Within ωB97M-V/SMD//B3LYP-D4 with 12 explicit outer waters plus a DLPNO-CCSD(T) correction found without them, the aqueous equilibrium [Ti(OH)4(H2O)2] + C4H7NO4 ⇌ [Ti(C4H5NO4)(OH)2(H2O)] + 3 H2O (ligand, in any protonation state: iminodiacetate) (remark: not checked against measurements, and ωB97M-V/SMD's mean absolute error on binding constants is 1.8 log units) is found to have a decimal logarithm of the equilibrium constant K at 25 °C of 15.2. [TiO(OH)4]2- + HF = [TiOF(OH)3]2- + H2O (aqueous) was studied in r2SCAN-D4/SMD//B3LYP-D4 with no outer waters (remark: not checked against measurements, and ωB97M-V/SMD's mean absolute error on binding constants is 8.1 log units), where its decimal logarithm of the equilibrium constant K at 25 °C equals 13.5. the reaction [Ge(OH)4] + C4H6O6 ⇌ [Ge(C4H4O6)(OH)2(H2O)] + H2O in aqueous solution (ligand, in any protonation state: L-tartrate) was studied in LC-ωPBE-D3(BJ)/SMD//B3LYP-D4 with no outer waters (remark: not checked against measurements, and ωB97M-V/SMD's mean absolute error on binding constants is 8.1 log units), where its decimal logarithm of the equilibrium constant K at 25 °C equals -0.3. Within ωB97M-V/SMD//B3LYP-D4 with no outer waters, the aqueous equilibrium [Ta(C2H3O2)(OH)4(H2O)] + C2H4O2 ⇌ [Ta(C2H3O2)2(OH)3] + 2 H2O (ligand, in any protonation state: acetate) (remark: not checked against measurements, and ωB97M-V/SMD's mean absolute error on binding constants is 8.1 log units) is found to have a decimal logarithm of the equilibrium constant K at 25 °C of 1.0 and a standard Gibbs free energy of reaction at 25 °C of -5.5 kJ/mol. Within LC-ωPBE-D3(BJ)/SMD//B3LYP-D4 with no outer waters, the reaction [Zr(OH)4(H2O)2] + CH4N2O ⇌ [Zr(CH4N2O)(OH)4(H2O)] + H2O in aqueous solution (ligand, in any protonation state: urea) (remark: not checked against measurements, and ωB97M-V/SMD's mean absolute error on binding constants is 8.1 log units) is found to have a decimal logarithm of the equilibrium constant K at 25 °C of 1.2. Within LC-ωPBE-D3(BJ)/SMD//B3LYP-D4 with no outer waters, the aqueous equilibrium [WO2(O2)(OH)]⁻ + H2O2 ⇌ [WO(O2)2(OH)(H2O)]⁻ (ligand, in any protonation state: peroxide) (remark: not checked against measurements, and ωB97M-V/SMD's mean absolute error on binding constants is 8.1 log units) is found to have a decimal logarithm of the equilibrium constant K at 25 °C of 4.1. the aqueous equilibrium [GeF4(OH)2]²⁻ + HF ⇌ [GeF5(OH)]²⁻ + H2O was studied in DLPNO-CCSD(T)/CBS//B3LYP-D4 plus ωB97M-V/SMD solvation with no outer waters (remark: not checked against measurements, and ωB97M-V/SMD's mean absolute error on binding constants is 8.1 log units), where its decimal logarithm of the equilibrium constant K at 25 °C equals 9.1. [SiF3(OH)(H2O)](aq) + HF ⇌ [SiF4(H2O)2](aq) was studied in PBE0-D3(BJ)/SMD//B3LYP-D4 with no outer waters (remark: not checked against measurements, and ωB97M-V/SMD's mean absolute error on binding constants is 8.1 log units), where its decimal logarithm of the equilibrium constant K at 25 °C equals 4.0. Within r2SCAN-D4/SMD//B3LYP-D4 with no outer waters, [Ge(HO2)2(OH)4]2- + H2O2 = [Ge(HO2)3(OH)3]2- + H2O (aqueous) (ligand, in any protonation state: peroxide) (remark: not checked against measurements, and ωB97M-V/SMD's mean absolute error on binding constants is 8.1 log units) is found to have a decimal logarithm of the equilibrium constant K at 25 °C of 1.8. Within ωB97M-V/C-PCM//B3LYP-D4 with no outer waters, the reaction [MoO2(C2H3O2)(OH)(H2O)2] + C2H4O2 ⇌ [MoO2(C2H3O2)(C2H4O2)(OH)(H2O)] + H2O in aqueous solution (ligand, in any protonation state: acetate) (remark: not checked against measurements, and ωB97M-V/SMD's mean absolute error on binding constants is 8.1 log units) is found to have a decimal logarithm of the equilibrium constant K at 25 °C of -1.5. [MoO3(O2)]2- + H2O2 = [MoO2(O2)2]2- + H2O (aqueous) (ligand, in any protonation state: peroxide) was studied in ωB97M-V/C-PCM//B3LYP-D4 with no outer waters (remark: not checked against measurements, and ωB97M-V/SMD's mean absolute error on binding constants is 8.1 log units), where its decimal logarithm of the equilibrium constant K at 25 °C equals 5.4. Within DLPNO-CCSD(T)/CBS//B3LYP-D4 plus ωB97M-V/SMD solvation with no outer waters, the aqueous equilibrium [SiO(OH)3]⁻ + C6H6O3 ⇌ [Si(C6H5O3)(OH)4]⁻ (ligand, in any protonation state: maltolate) (remark: not checked against measurements, and ωB97M-V/SMD's mean absolute error on binding constants is 8.1 log units) is found to have a decimal logarithm of the equilibrium constant K at 25 °C of -2.0. the aqueous equilibrium [Zr(OH)4(H2O)2] + C5H8O2 ⇌ [Zr(C5H7O2)(OH)3(H2O)] + 2 H2O (ligand, in any protonation state: acetylacetonate) was studied in PBE0-D3(BJ)/SMD//B3LYP-D4 with 12 explicit outer waters (remark: not checked against measurements, and ωB97M-V/SMD's mean absolute error on binding constants is 1.8 log units), where its decimal logarithm of the equilibrium constant K at 25 °C equals 9.2. the aqueous equilibrium [WO2(OH)2(H2O)2] + H2O2 ⇌ [WO(O2)(OH)2(H2O)2] + H2O (ligand, in any protonation state: peroxide) was studied in LC-ωPBE-D3(BJ)/SMD//B3LYP-D4 with no outer waters (remark: not checked against measurements, and ωB97M-V/SMD's mean absolute error on binding constants is 8.1 log units), where its decimal logarithm of the equilibrium constant K at 25 °C equals 2.0. the aqueous-phase conversion of [Hf(OH)6]²⁻ to [Hf(C6H5O7)(OH)3]²⁻ with uptake of one C6H8O7 and release of 3 H2O (ligand, in any protonation state: citrate) was studied in r2SCAN-D4/SMD//B3LYP-D4 with no outer waters (remark: not checked against measurements, and ωB97M-V/SMD's mean absolute error on binding constants is 8.1 log units), where its decimal logarithm of the equilibrium constant K at 25 °C equals 30.2. [RuOF4(HF)](aq) + HF ⇌ [RuF6(H2O)](aq) was studied in ωB97M-V/SMD//B3LYP-D4 with no outer waters (remark: not checked against measurements, and ωB97M-V/SMD's mean absolute error on binding constants is 8.1 log units), where its decimal logarithm of the equilibrium constant K at 25 °C equals -27.2 and its standard Gibbs free energy of reaction at 25 °C equals 155.3 kJ/mol. Within PBE0-D3(BJ)/SMD//B3LYP-D4 with 12 explicit outer waters, the aqueous-phase conversion of [Hf(OH)6]²⁻ to [Hf(C4H3O6)(OH)3(H2O)]²⁻ with uptake of one C4H6O6 and release of 2 H2O (ligand, in any protonation state: L-tartrate) (remark: not checked against measurements, and ωB97M-V/SMD's mean absolute error on binding constants is 1.8 log units; a structure keeps a stray imaginary mode) is found to have a decimal logarithm of the equilibrium constant K at 25 °C of 18.1. the aqueous equilibrium [WO2(OH)2(H2O)2] + C6H8O7 ⇌ [WO(C6H6O7)(OH)2] + 3 H2O (ligand, in any protonation state: citrate) was studied in ωB97M-V/C-PCM//B3LYP-D4 with no outer waters (remark: not checked against measurements, and ωB97M-V/SMD's mean absolute error on binding constants is 8.1 log units), where its decimal logarithm of the equilibrium constant K at 25 °C equals 8.8. the ligand-exchange equilibrium [Hf(OH)2(H2O)6]²⁺ + HF ⇌ [HfF(OH)(H2O)5]²⁺ + 2 H2O in water was studied in ωB97M-V/SMD//B3LYP-D4 with no outer waters (remark: not checked against measurements, and ωB97M-V/SMD's mean absolute error on binding constants is 8.1 log units), where its decimal logarithm of the equilibrium constant K at 25 °C equals 12.1 and its standard Gibbs free energy of reaction at 25 °C equals -69.2 kJ/mol. the aqueous equilibrium [BF3(OH)]⁻ + HF ⇌ [BF4]⁻ + H2O was studied in ωB97M-V/C-PCM//B3LYP-D4 with no outer waters (remark: not checked against measurements, and ωB97M-V/SMD's mean absolute error on binding constants is 8.1 log units), where its decimal logarithm of the equilibrium constant K at 25 °C equals 8.0. Within ωB97M-V/SMD//B3LYP-D4 with no outer waters, the aqueous equilibrium [Hf(OH)4(H2O)2] + C2H2O4 ⇌ [Hf(C2O4)(OH)2(H2O)3] + H2O (ligand, in any protonation state: oxalate) (remark: not checked against measurements, and ωB97M-V/SMD's mean absolute error on binding constants is 8.1 log units) is found to have a decimal logarithm of the equilibrium constant K at 25 °C of 15.4 and a standard Gibbs free energy of reaction at 25 °C of -87.7 kJ/mol. Within ωB97M-V/SMD//B3LYP-D4 with no outer waters, the aqueous equilibrium [B(OH)4]⁻ + H3PO4 ⇌ [B(HPO4)(OH)2]⁻ + 2 H2O (ligand, in any protonation state: phosphate) (remark: not checked against measurements, and ωB97M-V/SMD's mean absolute error on binding constants is 8.1 log units) is found to have a decimal logarithm of the equilibrium constant K at 25 °C of 12.2 and a standard Gibbs free energy of reaction at 25 °C of -69.5 kJ/mol. Within ωB97M-V/C-PCM//B3LYP-D4 with no outer waters, [MoO2(OH)2(H2O)](aq) + C2H4O2 ⇌ [MoO2(C2H3O2)(OH)(H2O)2](aq) (ligand, in any protonation state: acetate) (remark: not checked against measurements, and ωB97M-V/SMD's mean absolute error on binding constants is 8.1 log units) is found to have a decimal logarithm of the equilibrium constant K at 25 °C of -0.8. Within DLPNO-CCSD(T)/CBS//B3LYP-D4 plus ωB97M-V/SMD solvation with no outer waters, the aqueous equilibrium [GeF3(OH)(H2O)2] + HF ⇌ [GeF4(H2O)2] + H2O (remark: not checked against measurements, and ωB97M-V/SMD's mean absolute error on binding constants is 8.1 log units) is found to have a decimal logarithm of the equilibrium constant K at 25 °C of 5.7. Within PBE0-D3(BJ)/SMD//B3LYP-D4 with no outer waters, the aqueous equilibrium [Sn(OH)4(H2O)2] + H4SiO4 ⇌ [Sn(H3SiO4)(OH)3(H2O)2] + H2O (ligand, in any protonation state: silicate) (remark: not checked against measurements, and ωB97M-V/SMD's mean absolute error on binding constants is 8.1 log units) is found to have a decimal logarithm of the equilibrium constant K at 25 °C of 2.1. Within LC-ωPBE-D3(BJ)/SMD//B3LYP-D4 with no outer waters, the aqueous equilibrium [NbO(OH)4(H2O)]⁻ + C3H4O4 ⇌ [NbO(C3H2O4)(OH)2(H2O)]⁻ + 2 H2O (ligand, in any protonation state: malonate) (remark: not checked against measurements, and ωB97M-V/SMD's mean absolute error on binding constants is 8.1 log units) is found to have a decimal logarithm of the equilibrium constant K at 25 °C of 14.0. Within ωB97M-V/SMD//B3LYP-D4 with 12 explicit outer waters, the reaction of [Zr(OH)2(H2O)6]²⁺ with NH3 in water to give [Zr(NH3)(OH)2(H2O)5]²⁺ and H2O (remark: not checked against measurements, and ωB97M-V/SMD's mean absolute error on binding constants is 1.8 log units) is found to have a decimal logarithm of the equilibrium constant K at 25 °C of -0.5 and a standard Gibbs free energy of reaction at 25 °C of 2.7 kJ/mol. the aqueous equilibrium [Zr(OH)4(H2O)2] + C2H8O7P2 ⇌ [Zr(C2H5O7P2)(OH)(H2O)4] + H2O (ligand, in any protonation state: 1-hydroxyethane-1,1-diphosphonate) was studied in r2SCAN-D4/SMD//B3LYP-D4 with 12 explicit outer waters (remark: not checked against measurements, and ωB97M-V/SMD's mean absolute error on binding constants is 1.8 log units), where its decimal logarithm of the equilibrium constant K at 25 °C equals 12.7. Within PBE0-D3(BJ)/SMD//B3LYP-D4 with 12 explicit outer waters, the aqueous equilibrium [Sb(OH)4]⁻ + C4H6O6 ⇌ [Sb(C4H3O6)(OH)(H2O)]⁻ + 2 H2O (ligand, in any protonation state: L-tartrate) (remark: not checked against measurements, and ωB97M-V/SMD's mean absolute error on binding constants is 1.8 log units) is found to have a decimal logarithm of the equilibrium constant K at 25 °C of 14.8. Within r2SCAN-D4/SMD//B3LYP-D4 with no outer waters, the aqueous equilibrium [ReO3(OH)(H2O)] + H4SiO4 ⇌ [ReO3(H3SiO4)(H2O)2] (ligand, in any protonation state: silicate) (remark: not checked against measurements, and ωB97M-V/SMD's mean absolute error on binding constants is 8.1 log units) is found to have a decimal logarithm of the equilibrium constant K at 25 °C of -2.2. Within PBE0-D3(BJ)/SMD//B3LYP-D4 with 12 explicit outer waters, the reaction of [Zr(OH)2(H2O)6]²⁺ with HF in water to give [ZrF(OH)(H2O)6]²⁺ and H2O (remark: not checked against measurements, and ωB97M-V/SMD's mean absolute error on binding constants is 1.8 log units) is found to have a decimal logarithm of the equilibrium constant K at 25 °C of 6.9. the reaction [As(OH)3] + H4SiO4 ⇌ [As(H3SiO4)(OH)2] + H2O in aqueous solution (ligand, in any protonation state: silicate) was studied in PBE0-D3(BJ)/SMD//B3LYP-D4 with no outer waters (remark: not checked against measurements, and ωB97M-V/SMD's mean absolute error on binding constants is 8.1 log units), where its decimal logarithm of the equilibrium constant K at 25 °C equals -1.1.